Simulation summary

- F-covered InP(110) at a coverage of 20.4 F atoms/nm², starting from the clean surface, in-plane supercell area: 1.47 nm2: r2SCAN+rVV10 (remark: a rebuilt layer, which a real surface needn't reach) q_In from Bader analysis before modification, averaged over surface In that will bond to 2 added F 0.90 e, mean Bader charge of surface In bonded to 2 added F, after modification 1.32 e, avg. In-P back bond length, surface before modification, intact bonds, surface In with 2 added F 2.540 Å, mean bond distance from surface In carrying 2 added F to its back-bonded P neighbours, intact bonds, after modification 2.554 Å
- fluorinated monoclinic ZrO2(-111), with 18.0 F per nm², reaction Zr* + 4 F* + 2 SiCl4(g) → Zr vacancy + ZrF2Cl2(g) + 2 SiFCl3(g) at a top Zr atom (originally bonded to already come out onto the surface, 6.4 Å from its site, and has 6 F), in a rebuilt form of the surface, 1.33 nm² cell: r2SCAN+rVV10 (remark: this method missed its lab check on which materials etch; the surface has many rebuilt forms, and lower ones may exist; the surface is metastable, as it has a lower form) total reaction energy per atom removed 1.84 eV
- aqueous conversion of [Zn(C2O4)(OH)(H2O)2]⁻ (distorted trigonal bipyramidal, singlet, ligand bound by 2 carboxyl O) to [Zn(C2O4)(OH)(H2O)3]⁻ (octahedral, singlet, ligand bound by 2 carboxyl O), balanced by liquid water; ligand, in any protonation state: oxalate: LC-ωPBE-D3(BJ)/SMD//B3LYP-D4 with no outer waters (remark: not checked against measurements) ΔG⦵ at 25 °C 17.5 kJ/mol
- monoclinic (P21/c) Hf0.5Zr0.5O2 with Ca on 6.25% of the cation sites and Nb on 12.5% of the cation sites, stress-free, one quasi-random Hf13Zr13Nb4Ca2O64 cell: r2SCAN+rVV10 effective coordination number of Ca 6.8, mean bond length of calcium atoms 2.289 Å, effective coordination number of O 3.3, mean bond length of oxygen atoms 2.122 Å
- low-density a-InGaZnO₄ (ρ = 5.24 g/cm³), Zn atom (bonded to 4 O; 3.80 Å from the defect) at interstitial H (charge -1; as a hydroxyl; nearest metals Ga at 2.5 Å, Ga at 2.7 Å, In at 2.7 Å, Ga at 3.3 Å and Zn at 3.3 Å): LAK on r2SCAN geometries (remark: such values missed their lab check; a learned potential made the glass; metals trap two of the electrons, and in HSE06 such forms are almost never as stable as charge +1; includes a lasting rearrangement of the glass) nuclear quadrupole coupling constant C_Q of ⁶⁷Zn 40.7 MHz
- oxygen vacancy (V_O) close to the interface between amorphous HfO₂ and amorphous InGaZnO₄, at a depth of 4.0 Å in amorphous InGaZnO₄ from interface 1, 3-fold coordinated by Ga: HISS (remark: one site in one model; a metastable level in HSE06; the glass itself may hold the carrier; not converged with the cell's size; the same calculation in HSE06 missed its lab check) ε(+1/0) − E_VBM, a-InGaZnO₄ 2.67 eV
- gaseous IrS, name: iridium monosulfide: binary-encounter-Bethe (BEB) theory on Hartree-Fock orbitals with an ωB97M-V threshold (remark: not checked against measurements; Hartree-Fock's electronic state may differ from DFT's) 70 eV total electron ionisation (EI) cross-section 9.68 Å², 100 eV total electron ionisation (EI) cross-section 9.20 Å², 200 eV total electron ionisation (EI) cross-section 7.14 Å², 500 eV total electron ionisation (EI) cross-section 4.15 Å², 1000 eV total electron ionisation (EI) cross-section 2.51 Å²
- free-standing ZrO₂ slab (parent phase: polar orthorhombic Pca21, orientation: (011), cation layers: 8), c is the polar axis, 3 O exchanged for 2 N, 1× per 38 Å² on each surface: LDA on r2SCAN+rVV10 geometries (remark: not checked against measurements; includes the effect of the field from its faces' net charge; it may have no barrier to the lower form; rough, as the bare film leaves this phase; only metastable) formation energy from the clean slab per 2 N substituted for 3 O (NH₃ consumed, H₂O released, negative if exothermic) 5.130 eV
- bare C54-TiSi2(001), C atom (bonded to 3 H and C; one of 2 alike) of intact adsorbed ZnEt2, coverage 0.64 per nm²: RPBE ΔSCF on r2SCAN+rVV10 geometries (remark: not checked against measurements; the thin slab distorts; the surface is metastable, as it has a lower form) ΔEB(C 1s) relative to C bonded to 3 H and C in ZnEt2(g), after adding the adsorbate-free surface's work function Φ -1.69 eV
- tantalum nitride (space group P-6m2), WC-type structure, in hydrostatic tension: r2SCAN (remark: not checked against measurements; approximate; only a few wavevectors were tested) soft-phonon-limited theoretical strength (true stress) 55.4 GPa, mean linear strain ε_eng at first instability 10.2 %
- an isolated pair of neutral Cd and Tl atoms, lowest electronic state found, head-on collision, by centre-of-mass energy: scalar-relativistic ωB97M-V (remark: not checked against measurements) minimum interatomic separation R_min in a collision at 300 eV 1.023 Å, minimum interatomic separation R_min in a collision at 1000 eV 0.765 Å, minimum interatomic separation R_min in a collision at 3000 eV 0.562 Å
- H atom transfer from adsorbed CH₂NH to the Si-terminated TaSi₂(10-12) surface, leaving CHNH*: RPBE//rev-vdW-DF2 (remark: the surface itself rearranges) ETS − EIS, with the adsorbed reactant as initial state 0.92 eV
- gas-phase reaction Mn(EtCp)2 + H2O → Mn(EtCp)(OH) + EtCpH: PBE0-D3(BJ) (remark: a ground state's spin is unsure) absolute value of the TS imaginary frequency 1126 cm-1, length of the O-H bond being cleaved at the first-order saddle point 1.300 Å, length of the Mn-C bond being cleaved at the first-order saddle point 2.940 Å, internuclear distance of the partially formed C-H bond in the activated complex 1.305 Å, internuclear distance of the partially formed Mn-O bond in the activated complex 1.925 Å
- the reaction AlH3(N(CH3)3)* → AlH3* + N(CH3)3* on Cu(111): RPBE//rev-vdW-DF2 (remark: it probably has a faster way to split) ETS − EIS, with the adsorbed reactant as initial state 0.62 eV, Ea,app (from the gas-phase reactant) 0.08 eV
- a-InGaZnO (In:Ga:Zn = 4:2:3), O atom (of a hydroxyl; neighbours In at 2.20 Å (which has 5 O), In at 2.25 Å (5 O); H at 0.972 Å; 0.97 Å from the defect) at an O vacancy holding two H (charge +2; as one H on metal and a hydroxyl; the missing O was bonded to 4 In; nearest metals In at 2.1 Å, In at 2.3 Å, In at 2.6 Å, In at 2.6 Å and In at 3.3 Å): r2SCAN (remark: not checked against measurements; a learned potential made the glass; without the cell's charged background, about 0.2 eV higher per unit of positive charge; with the core hole its sign may differ) O 1s XPS binding energy shift (initial-state approximation) referenced to the mean of all O sites in the defect-free film 1.20 eV, change in the atom's initial-state O 1s binding energy on introducing the defect 1.87 eV
- bare W(110), reaction MoOCl4 → MoOCl3* + Cl* at a full inhibitor layer of butanal (bound by butanal → C4H7O* + ½ H2; 4.0 per nm²), 1.48 nm² cell: optB88-vdW//r2SCAN+rVV10 (remark: not checked against measurements; the inhibitors move aside, over an unknown barrier; the top may be a constrained point on the way into the layer) ETS − E(separated reactants) -1.08 eV
- α-cristobalite SiO2(101) with 4.9 single silanols per nm², band of the rock of CH3 bonded to O (6 modes per cell) at the reacting site after the step O-H* + Hf(OMe)4 → O-Hf(OMe)3* + MeOH, 1.6 nm² cell: r2SCAN+rVV10 (remark: such values missed their lab check in r2SCAN+rVV10; the product may have lower forms) intensity-weighted mean harmonic frequency 1184 cm-1, ω_harm (D in place of H) 916 cm-1
- CCH₂CH₂C* → CCH₂CHC* + H* on Ir(211): r2SCAN+rVV10//rev-vdW-DF2 (remark: not checked against measurements) reaction energy with each species adsorbed separately -0.15 eV
- HfSiO₄ glass, one Ar atom, diffusion bottleneck of a single cell, in an Hf3Si4O7 ring, centered 1.96 Å from the closest atom of the guest-free glass, closest contact d(Ar–O) = 2.47 Å: r2SCAN+rVV10 (remark: not checked against measurements; a learned potential made the glass; bonds of the glass change) bottleneck energy of the easiest permeation path through the glass, relative to the permeant in vacuum 2.02 eV, overall diffusion barrier along the optimal minimum-energy path (MEP) through the glass, referenced to the lowest-energy site 2.00 eV, zero-point energy correction to the permeation barrier 0.03 eV
- TiO₂/ZrO₂ superlattice (rutile phase, (110) stacking), 3 and 1 cation planes in turn, stress-free, space group Pm, the ideal rutile cell's axes a ≤ b, single domain at 0 K and fixed strain: PBEsol (remark: the same calculation in r2SCAN+rVV10 missed its lab check; the rutile cell can't hold a distortion that may lower it; functionals give different space groups; the cell is polar, so this may be a frozen ferroelectric's response; undoped rutile TiO2 comes out much too soft) εr (E ⊥ layers, between ±1 MV/cm) 111, field-induced out-of-plane polarization at 1 MV/cm 9.70 μC/cm2, energy stored per unit volume at 1 MV/cm along the layer normal 4.65 J/cm³
- SiCl₂CH₃(a) → CH₃(a) + SiCl₂(a) on the molybdenum (110) surface: rev-vdW-DF2 (remark: the barrier may be far too high, as the path may not begin at the reactant's lowest pose; further bonds break past the saddle) transition-state C–Si bond length for the bond being broken 2.47 Å, transition-state imaginary-mode wavenumber with immobile slab atoms, sign dropped 185 cm-1, net adsorbate charge at the transition state from Bader analysis -0.71 e, ZPE correction to Ea,fwd -0.08 eV
- an O vacancy holding one H in amorphous In-Ga-Zn oxide (In:Ga:Zn = 3:2:1): r2SCAN (remark: a learned potential made the glass; not checked against measurements) std. dev. of ΔEr per H over sites, vacancy filled from H₂ gas, charge 0 when empty and +1 when filled, Fermi level at the conduction band minimum 0.35 eV, std. dev. of ΔEr per H over sites, vacancy filled from H₂ gas, charge +2 when empty and +1 when filled, Fermi level at the conduction band minimum 0.34 eV
- 4H-silicon carbide (space group P6₃mc), substitutional F on the C site adjacent to a Si-on-C antisite defect, 4H polytype, charge +3, C1 symmetry, atom: the defect's F, with 2 Si as neighbours: r2SCAN (remark: the structure may be metastable in r2SCAN) highest single-atom vibrational wavenumber with all other atoms frozen 361 cm-1, middle principal Einstein frequency of the atom with the rest of the lattice held fixed 265 cm-1, single-atom vibrational frequency in the softest direction with all other atoms frozen 230 cm-1
- monoclinic (P21/c) HfO2 with In on 6.25% of the cation sites and compensating vacancies on 1.56% of the O sites, clamped to the polar phase's (111) plane at +2% biaxial strain, in its own lowest orientation, one quasi-random Hf30In2O63 cell: r2SCAN (remark: not checked against measurements) calculated band gap (counting any defect levels) 3.83 eV
- (0001) slab in vacuum with 3 cation layers cleaved from bulk wurtzite ZnO (space group P6_3mc), bare, faces named by its polarization as cut: r2SCAN+rVV10 (remark: not checked against measurements; the film left that phase as it relaxed, and what it became depends on the search) excess normal force per unit width per face along the 3.23 Å cell edge (positive in tension) -5.52 N/m, surface excess stress per side of the slab, at right angles to the 3.23 Å cell axis (negative if compressive) -5.52 N/m, per-face excess shear stress magnitude along the 3.23 Å cell vector 0.00 N/m
- β-silicon nitride, substitutional O on the N site, charge -2, spin 1/2, on the N site with 3 Si at a mean 1.74 Å, about C1 symmetry, nucleus: Si with 4 N at 1.73 to 1.74 Å, 3.1 Å from the atom with the most spin: PBEsol on HSE06 geometries (remark: this charge is never the stable one) spin density integrated over the atom's Voronoi cell 0.018 electrons
- the aqueous oxidation of the Ge-Si bond of Ge(SiH3)(OH)2-SiH3 (a cluster model of SiGe) by H2O2, 2 further explicit waters, etchant at 1 mol/L, multistep oxidation: LC-ωPBE-D3(BJ)/SMD//B3LYP-D4 (remark: this method missed its lab check; the change with temperature is unreliable; ωB97M-V's barriers for Ge and SiGe are far above those from measured etch rates) per-bond log10 TST rate (rate in s⁻¹) for 1 M etchant at T = 80 °C -5.9
- N₂ adsorbed on AlN(0001) with NH₂ on 3/4 of the top Al atoms and NH₃ on the remaining 1/4, associative (non-dissociative) adsorption at 1.00 nm⁻²: RPBE-D3//r2SCAN+rVV10 (remark: not checked against measurements; the slab has an unscreened polarization field) ΔE_ads (negative means binding) -0.11 eV
- aqueous cleavage of the Si-O bond of Si-OH at a corner of the cube Si8O12, whose other corners bear H (a cluster model of SiO2) by HF with H3O⁺, extra explicit H2O: 3, etchant: 1 mol/L, preassociated, mechanism: associative: r2SCAN-D4/SMD//B3LYP-D4 (remark: this method missed its lab check) Gibbs energy of activation at 25 °C taken as the largest increase from the reactants or any preceding minimum 69.2 kJ/mol, base-10 logarithm of the per-bond Eyring rate in s⁻¹ at 25 °C and a pre-associated etchant concentration of 1 mol L⁻¹ 0.7
- an adatom of Pt on free-standing monolayer 1T-HfS2: r2SCAN+rVV10+SOC (remark: such values missed their lab check) charge-state transition level (2+/+) referenced to the VBM -0.35 eV, charge-state transition level (2+/+) under the CBM 1.91 eV, vacuum-referenced (+2/+1) charge transition level -6.99 eV, charge-state transition level (+/0) referenced to the VBM 0.05 eV, charge-state transition level (+/0) under the CBM 1.51 eV, vacuum-referenced (+1/0) charge transition level -6.59 eV
- oxygen vacancy in amorphous indium–gallium–zinc oxide (In:Ga:Zn atomic ratio 2:1:1), N = 171 atoms, sample 2: HISS + transition-state theory with r2SCAN prefactors (remark: a learned potential made the glass; not checked against measurements; corrected for the glass's own relaxation) activation energy Ea for diffusion of the defect with charge +2 between 100 and 400 °C 0.87 eV, log₁₀(D₀ / cm² s⁻¹) for charge state +2, 100–400 °C -2.0
- adsorbed AlH₂(N(CH₃)₂) on Al₃Sc(111) with Al/Sc termination: rev-vdW-DF2 longest intra-adsorbate Al-H bond length 1.67 Å